1. Hf2ZrC3 [P21/m]: DFT (PBEsol) DOS within ~0.4 eV of E_F 0.146 states/eV per atom, ΔE relative to the P2/m configuration -0.589 meV per atom
2. Ir2CoAl3 [C2/m], -1.2% axial strain in the [010] direction: DFT (r2SCAN) DOS within ~0.4 eV of E_F 0.246 states/eV per atom, spin polarisation in the vicinity of the Fermi level 45.96 %, maximum site-projected spin moment 0.756 μ_B
3. Sr3CrN3 [P63/m]: DFT (r2SCAN) DOS within ~0.4 eV of E_F 0.213 states/eV per atom
4. Nb2WMoSe8 [Pmm2], +1% biaxial strain in (010), no Poisson relaxation: r²SCAN+D3(BJ) DOS within ~0.4 eV of E_F 0.482 states/eV per atom